DFT results

According to r2SCAN, a substitutional Si impurity at the C site (site 1 of 2) in V₃W₄C₂N₅ (P3m1, #156) (dopant: Si, 25%) has a density of states N(E) averaged over approximately E_F ± 0.4 eV of 0.359 states/eV per atom.
According to HSE06, a substitutional Cd impurity at the Ga site in a sheet of BiSb₂GaSe₆ (substitution level 1/4) (remark: doubtful) has a total spin moment per cell of 0.500 Bohr magnetons and a largest local magnetic moment (spin contribution) of 0.060 Bohr magnetons.